First-principles data

r2SCAN+rVV10 run on hydroxylated cubic bixbyite In2O3(111) (3.4 bridging OH/nm²), surface O atom (bonded to 3 In, and to Ga of the adsorbate; 0.4 Å below the adsorbate-free surface's top heavy atom) beside the adsorbed product of the step O-H* + GaMe3 → O-GaMe2* + CH4, coverage 0.56 × 10¹⁴ cm⁻² (remark: the product may have lower forms) finished: shortest bond length O-In = 2.15 Å, longest bond length O-In = 2.31 Å, bond length O-Ga (to the adsorbate) = 1.92 Å